At the DFT-r2SCAN level, Sr5Ag3 [I4/mcm] shows a worst-axis ρ0λ of 36.6 ×10⁻¹⁶ Ω m².